compound	space group	method	calculated band gap [eV]
hexagonal ScBC	P6₃/mmc	r²SCAN	0.00